Calculated properties

Fe4Ga3 (I4/mmm); r²SCAN+rVV10; magnetization M: 1.40 μ_B/atom
Sc5In3N8 (Pmmm); r2SCAN; average electron effective mass: 0.37 m_0
Sc2CuAuC (P4/mmm), at 4 GPa; HSE03; theoretical Eg: 0.00 eV
PtSSe (P3m1); rev-vdW-DF2; DOS within ~0.4 eV of EF: 0.226 states/eV per atom
IrPt2 (I4/mmm); PET-OMat-S (machine-learned potential); volume per atom: 15.3 Å³/atom
BeCdGe2P4 (I-4); HISS; average electron effective mass: 0.45 m_0
Sr2PdAg (P4/mmm); r2SCAN; (ρλ)_ab: 15.84 10⁻¹⁶ Ω m²; ρ0λ along c: 18.66 10⁻¹⁶ Ω m²
NaSbW2O8 (I-4); r2SCAN; lowest Γ-point phonon frequency excluding acoustic modes (imaginary reported as negative): -115.1 cm^-1
IrCd2 (Fm-3m); N12; elastic stiffness coefficient c44: 27.34 GPa; isotropic Poisson ratio (VRH): 0.379; vL (polycrystal): 3.504 km/s; aggregate shear-wave velocity VS: 1.547 km/s; θD^el: 188.3 K
CuAuZnGeS4 (I-4); PET-MAD-S 1.6 (machine-learned potential); lowest Γ-point phonon frequency excluding acoustic modes (imaginary reported as negative): -29.19 cm^-1
Pb2SBr2 (R-3m); SCAN+rVV10; formation energy per atom: -0.92 eV/atom
Mn3Si (Pm-3n); PBEsol; mass per unit volume: 7.548 g/cc; average nearest-neighbor distance: 2.262 Å; lattice constant a: 4.395 Å; mean Mn-site bond distance (CN = 14): 2.554 Å [measured: Mn3Si (low temperature form, Fm-3m): density = 6.71 g/cm³ (pycnometry)]
Na2TiCrS4 (P2/m); optB88-vdW; magnetization M: 0.50 μ_B/atom
Cd2Ga2O5 (R3m); HSE12; theoretical direct gap Eg,dir: 1.944 eV
CaMg3La2 (P4/mmm), on the lattice of SrMg3La2; PBEsol; intrinsic resistivity at 300 K: 66.4 micro-ohm cm
HgBe2SSe2 (P3m1); r²SCAN+D3(BJ)+SOC; volume per atom: 19.3 Å³/atom